Relaxed structures from a DFT study of SiH3 adsorbed on Si-terminated CoSi2(111) precovered with 5.4 Co per nm²

They can include metastable forms and reference structures, such as a clean host or a free molecule. Learned potentials proposed many of the starting structures, and made any amorphous part.

A slab (Co42H3Si73), relaxed in rev-vdW-DF2 with the first 54 atoms held:
118
Lattice="11.3475 0 0 -5.6737 9.8272 0 0 0 27.5" pbc="T T F"
Si 0 2.184 6
Si 3.783 2.184 6
Si 7.565 2.184 6
Si -1.891 5.46 6
Si 1.891 5.46 6
Si 5.674 5.46 6
Si -3.782 8.735 6
Si 0 8.735 6
Si 3.783 8.735 6
Co 1.891 1.092 6.772
Co 5.674 1.092 6.772
Co 9.456 1.092 6.772
Co 0 4.368 6.772
Co 3.783 4.368 6.772
Co 7.565 4.368 6.772
Co -1.891 7.643 6.772
Co 1.891 7.643 6.772
Co 5.674 7.643 6.772
Si 0 0 7.544
Si 3.783 0 7.544
Si 7.565 0 7.544
Si -1.891 3.276 7.544
Si 1.891 3.276 7.544
Si 5.674 3.276 7.544
Si -3.783 6.552 7.544
Si 0 6.552 7.544
Si 3.783 6.552 7.544
Si 1.891 1.092 9.088
Si 5.674 1.092 9.088
Si 9.456 1.092 9.088
Si 0 4.368 9.088
Si 3.783 4.368 9.088
Si 7.565 4.368 9.088
Si -1.891 7.643 9.088
Si 1.891 7.643 9.088
Si 5.674 7.643 9.088
Co 0 0 9.861
Co 3.783 0 9.861
Co 7.565 0 9.861
Co -1.891 3.276 9.861
Co 1.891 3.276 9.861
Co 5.674 3.276 9.861
Co -3.783 6.552 9.861
Co 0 6.552 9.861
Co 3.783 6.552 9.861
Si 0 2.184 10.633
Si 3.783 2.184 10.633
Si 7.565 2.184 10.633
Si -1.891 5.46 10.633
Si 1.891 5.46 10.633
Si 5.674 5.46 10.633
Si -3.782 8.735 10.633
Si 0 8.735 10.633
Si 3.783 8.735 10.633
Si -1.867 3.261 12.19
Si 1.913 3.253 12.17
Si 5.693 3.261 12.189
Si -3.76 6.542 12.189
Si 0.018 6.535 12.178
Si 3.81 6.536 12.177
Si -5.643 9.819 12.17
Si -1.877 9.819 12.171
Si 1.914 9.819 12.178
Co 1.911 5.429 12.933
Co 0.004 8.733 12.932
Co 3.819 8.733 12.933
Co 0.029 2.167 12.963
Co 3.792 2.166 12.962
Co 7.584 2.17 12.956
Co -1.87 5.449 12.956
Co 5.692 5.449 12.957
Co -3.762 8.735 12.962
Si 7.583 4.357 13.724
Si 1.908 7.634 13.684
Si 1.908 1.082 13.783
Si 5.698 1.088 13.752
Si 9.466 1.09 13.752
Si 0.006 4.36 13.753
Si 3.81 4.36 13.752
Si -1.876 7.624 13.752
Si 5.694 7.623 13.752
Si 0.057 2.151 15.196
Si 3.763 2.153 15.195
Si 1.913 5.482 15.169
Si 0.047 8.708 15.171
Si 3.774 8.705 15.169
Si -3.766 8.767 15.195
Si 7.586 2.147 15.261
Si -1.848 5.46 15.261
Si 5.674 5.46 15.263
Co 7.588 4.354 16.035
Co 1.913 7.631 16.01
Co 5.692 1.05 16.081
Co 9.483 1.046 16.081
Co 0.053 4.367 16.082
Co 3.773 4.369 16.083
Co -1.845 7.649 16.081
Co 5.668 7.651 16.083
Co 1.912 1.08 16.171
Si 7.585 0.067 16.805
Si 5.754 3.301 16.776
Si 9.416 3.299 16.774
Si -0.048 6.501 16.805
Si 3.87 6.501 16.805
Si 7.583 6.469 16.776
Si 1.913 3.266 17.183
Si -5.655 9.813 17.183
Si -1.864 9.811 17.184
Co -0.071 2.225 17.392
Co 3.895 2.222 17.39
Co -3.759 8.618 17.39
Co 1.91 5.512 17.491
Co 0.08 8.689 17.49
Co 3.746 8.693 17.491
Si 1.913 7.631 18.368
H 1.916 6.148 19.055
H 0.629 8.372 19.055
H 3.199 8.369 19.055

A slab (Co42H3Si73), relaxed in rev-vdW-DF2 with the first 54 atoms held:
118
Lattice="11.3475 0 0 -5.6737 9.8272 0 0 0 27.5" pbc="T T F"
Si 0 2.184 6
Si 3.783 2.184 6
Si 7.565 2.184 6
Si -1.891 5.46 6
Si 1.891 5.46 6
Si 5.674 5.46 6
Si -3.782 8.735 6
Si 0 8.735 6
Si 3.783 8.735 6
Co 1.891 1.092 6.772
Co 5.674 1.092 6.772
Co 9.456 1.092 6.772
Co 0 4.368 6.772
Co 3.783 4.368 6.772
Co 7.565 4.368 6.772
Co -1.891 7.643 6.772
Co 1.891 7.643 6.772
Co 5.674 7.643 6.772
Si 0 0 7.544
Si 3.783 0 7.544
Si 7.565 0 7.544
Si -1.891 3.276 7.544
Si 1.891 3.276 7.544
Si 5.674 3.276 7.544
Si -3.783 6.552 7.544
Si 0 6.552 7.544
Si 3.783 6.552 7.544
Si 1.891 1.092 9.088
Si 5.674 1.092 9.088
Si 9.456 1.092 9.088
Si 0 4.368 9.088
Si 3.783 4.368 9.088
Si 7.565 4.368 9.088
Si -1.891 7.643 9.088
Si 1.891 7.643 9.088
Si 5.674 7.643 9.088
Co 0 0 9.861
Co 3.783 0 9.861
Co 7.565 0 9.861
Co -1.891 3.276 9.861
Co 1.891 3.276 9.861
Co 5.674 3.276 9.861
Co -3.783 6.552 9.861
Co 0 6.552 9.861
Co 3.783 6.552 9.861
Si 0 2.184 10.633
Si 3.783 2.184 10.633
Si 7.565 2.184 10.633
Si -1.891 5.46 10.633
Si 1.891 5.46 10.633
Si 5.674 5.46 10.633
Si -3.782 8.735 10.633
Si 0 8.735 10.633
Si 3.783 8.735 10.633
Si -1.869 3.263 12.19
Si 1.916 3.256 12.177
Si 5.699 3.267 12.188
Si -3.755 6.541 12.187
Si 0.019 6.54 12.178
Si 3.809 6.54 12.179
Si -5.643 9.814 12.173
Si -1.873 9.82 12.172
Si 1.911 9.818 12.177
Co 1.91 5.44 12.93
Co 0.009 8.732 12.939
Co 3.813 8.732 12.934
Co 0.028 2.162 12.953
Co 3.802 2.168 12.96
Co 7.58 2.169 12.957
Co -1.87 5.453 12.957
Co 5.699 5.457 12.953
Co -3.757 8.728 12.957
Si 9.46 1.092 13.745
Si 0.007 4.36 13.747
Si 3.814 4.364 13.735
Si 7.586 4.357 13.733
Si 1.907 7.628 13.713
Si 1.919 1.079 13.769
Si 5.695 1.089 13.76
Si -1.871 7.621 13.767
Si 5.694 7.629 13.755
Si 0.044 2.148 15.179
Si 3.775 2.191 15.21
Si 1.919 5.457 15.176
Si -3.755 8.738 15.191
Si 0.042 8.702 15.17
Si 3.772 8.72 15.164
Si 7.581 2.14 15.263
Si -1.842 5.478 15.274
Si 5.695 5.477 15.263
Co 7.597 4.358 16.043
Co 1.911 7.604 16.027
Co 1.954 1.062 16.126
Co 5.658 1.068 16.094
Co 9.46 1.067 16.073
Co 0.039 4.38 16.067
Co 3.819 4.395 16.074
Co -1.847 7.638 16.114
Co 5.683 7.652 16.087
Si 7.571 0.029 16.827
Si 5.787 3.274 16.758
Si 9.423 3.303 16.788
Si 7.579 6.478 16.787
Si 3.833 6.561 16.803
Si 1.876 3.235 16.87
Si 0 6.496 16.897
Si -5.638 9.81 17.119
Si 3.811 0.051 17.299
Co -0.067 2.198 17.372
Co -3.735 8.645 17.397
Co 0.039 8.701 17.393
Co 3.77 8.727 17.401
Co 3.9 2.313 17.518
Co 1.979 5.452 17.519
Si 3.737 4.338 18.476
H 3.592 2.74 19.061
H 2.281 4.935 19.061
H 4.747 4.949 19.389
